La-Ag-Au compound La2AgAu2 (P4/mbm, #127) by r2SCAN → heat of formation -0.72 eV atom⁻¹
rubidium strontium magnesium bromide (RbSrMgBr5) (C2/c, #15) by r2SCAN+rVV10 → heat of formation -2.00 eV atom⁻¹
Ba2CuTi2F14 (C2/c) by r2SCAN → heat of formation -3.58 eV atom⁻¹
Ni-Ir compound Ni3Ir (Pm-3m, #221) by r2SCAN → heat of formation 0.04 eV atom⁻¹
Ca-La-Co compound CaLa2Co2 (Cmmm, #65) by r2SCAN → heat of formation 0.03 eV atom⁻¹
YPd8Cu4 (I4/mmm) by r2SCAN → heat of formation -0.34 eV atom⁻¹
InGaSn3 (P21/m) by r2SCAN → heat of formation 0.14 eV atom⁻¹
ordered Hf0.2Ti0.8Te2 (P-3m1, #164) by r2SCAN+rVV10 → heat of formation -0.85 eV atom⁻¹
As1 S6 Y3 (Cmc21, #36) by r2SCAN → heat of formation -1.79 eV atom⁻¹
zirconium iron iridium silicide (Zr2FeIr3Si4) (P-4m2, #115) by r2SCAN → heat of formation -0.85 eV atom⁻¹
LiCmCu2P2 (P-3m1) by r2SCAN → heat of formation -0.86 eV atom⁻¹
calcium gold phosphide (Ca2AuP) (R3m, #160) by r2SCAN+rVV10 → heat of formation -0.97 eV atom⁻¹